DFT results

LaMg9Al2 intermetallic (I4_1/amd) by DFT-r2SCAN -> resistivity × MFP, worst axis 26.4 ×10⁻¹⁶ Ω m²
SrIr2Si2 (Fddd) by DFT-r2SCAN -> resistivity × MFP, worst axis 66.6 ×10⁻¹⁶ Ω m²
La6AsP2Te3 (C2/m) by r²SCAN+rVV10 -> resistivity × MFP, worst axis 40.3 ×10⁻¹⁶ Ω m²
Nb6MnGa2 intermetallic (P-62m) by DFT-r2SCAN -> resistivity × MFP, worst axis 33.2 ×10⁻¹⁶ Ω m², spin polarization of the current 4 %
CaIn2 (P63/mmc) by DFT-r2SCAN -> resistivity × MFP, worst axis 135 ×10⁻¹⁶ Ω m²
lanthanum palladium germanide La5Pd2Ge5 (C2/m) by DFT-r2SCAN -> resistivity × MFP, worst axis 45.7 ×10⁻¹⁶ Ω m²
TaRhCu2 intermetallic (I-4m2) by DFT-r2SCAN -> resistivity × MFP, worst axis 39.8 ×10⁻¹⁶ Ω m²
silver cobalt palladium selenide AgCo3Pd2Se8 (R3m) by DFT-r2SCAN -> resistivity × MFP, worst axis 26.7 ×10⁻¹⁶ Ω m²
yttrium zirconium copper silicide YZr2Cu4Si4 (Immm) by DFT-r2SCAN -> resistivity × MFP, worst axis 30.1 ×10⁻¹⁶ Ω m²
uranium iridium germanide UIr2Ge2 (P4/nmm) by DFT-r2SCAN -> resistivity × MFP, worst axis 48.4 ×10⁻¹⁶ Ω m²
CaCuAs2 (Cmcm) by DFT-r2SCAN -> resistivity × MFP, worst axis 127 ×10⁻¹⁶ Ω m²
CaMgPd2 intermetallic (P4/mmm) by DFT-r2SCAN -> resistivity × MFP, worst axis 15.4 ×10⁻¹⁶ Ω m²
ZrCo2Al5 (I4/mmm) by DFT-r2SCAN -> resistivity × MFP, worst axis 34.9 ×10⁻¹⁶ Ω m², spin polarization of the current 5 %
lanthanum zinc nitride La6Zn2N (P2_1/c) by DFT-r2SCAN -> resistivity × MFP, worst axis 58.4 ×10⁻¹⁶ Ω m², spin polarization of the current 49 %
lanthanum palladium germanide La5Pd2Ge (I4/mcm) by DFT-r2SCAN -> resistivity × MFP, worst axis 52.2 ×10⁻¹⁶ Ω m², spin polarization of the current 4 %
TiVCu4Zn2 (P4/mmm) by DFT-r2SCAN -> resistivity × MFP, worst axis 25.8 ×10⁻¹⁶ Ω m²
LiNi4Al3 intermetallic (P4/mmm) by DFT-r2SCAN -> resistivity × MFP, worst axis 8.93 ×10⁻¹⁶ Ω m²
TiTa2S4 (C2/m) by DFT-r2SCAN -> resistivity × MFP, worst axis 95.9 ×10⁻¹⁶ Ω m²
Ca2Mg15In2 (R-3m) by DFT-r2SCAN -> resistivity × MFP, worst axis 27.5 ×10⁻¹⁶ Ω m²
barium silver silicide BaAg3Si2 (C2/m) by DFT-r2SCAN -> resistivity × MFP, worst axis 25.9 ×10⁻¹⁶ Ω m²
Ta2NbZn intermetallic (P4/mmm) by DFT-r2SCAN -> resistivity × MFP, worst axis 10.6 ×10⁻¹⁶ Ω m²
barium hafnium copper arsenide BaHf2CuAs4 (Cmcm) by DFT-r2SCAN -> resistivity × MFP, worst axis 63.7 ×10⁻¹⁶ Ω m²
Mg5Au6 intermetallic (Immm) by DFT-r2SCAN -> resistivity × MFP, worst axis 15.8 ×10⁻¹⁶ Ω m²
niobium iron silicide NbFe4Si2 (P4_2/mnm) by DFT-r2SCAN -> resistivity × MFP, worst axis 17.8 ×10⁻¹⁶ Ω m², spin polarization of the current 27 %